When ScY15La4 in P4/mmm, No. 123 is calculated with DFT (r2SCAN), the average Bader charge of La is -0.07 e, the average Bader charge of Y is 0.08 e and the average Bader charge of Sc is -0.81 e. When Sc2ZrAl3 in Imma is calculated with DFT (r2SCAN), the average Bader charge of Sc is 1.25 e, the average Bader charge of Zr is 0.73 e and the average Bader charge of Al is -1.07 e. We ran DFT (r2SCAN) on IrMgY2O6 in P21/c, No. 14 and found that its average Bader charge of Y is 2.24 e, its average Bader charge of Mg is 1.75 e, its average Bader charge of Ir is 1.69 e and its average Bader charge of O is -1.32 e. When Ir2RhMgSc4 in R-3m, No. 166 is calculated with DFT (r2SCAN), the average Bader charge of Sc is 1.53 e, the average Bader charge of Mg is 1.41 e, the average Bader charge of Rh is -1.47 e and the average Bader charge of Ir is -3.03 e. We ran DFT (r2SCAN) on SnCoYLa2 in P4/mmm, No. 123 and found that its average Bader charge of La is 1.01 e, its average Bader charge of Y is 1.54 e, its average Bader charge of Co is -1.53 e and its average Bader charge of Sn is -2.03 e. When Li2PbTiO4 in Pmn21 is calculated with DFT (r2SCAN), the average Bader charge of Li is 0.90 e, the average Bader charge of Pb is 1.33 e, the average Bader charge of Ti is 2.20 e and the average Bader charge of O is -1.33 e. When MnGaSe3 in C2/m is calculated with r2SCAN+rVV10, the average Bader charge of Mn is 1.15 e, the average Bader charge of Ga is 1.05 e and the average Bader charge of Se is -0.73 e. When Co2SrSbN in Cmcm, No. 63 is calculated with DFT (r2SCAN), the average Bader charge of Sr is 1.43 e, the average Bader charge of Co is 0.23 e, the average Bader charge of Sb is -0.55 e and the average Bader charge of N is -1.34 e.